{"compound": "Si2CN4", "space_group": "Aea2, orthorhombic", "system": "interstitial palladium (Pd_{i})", "method": "DD-RSH-CAM", "distance from the Pd atom to its nearest neighbour, C (charge -4) [Å]": 1.97}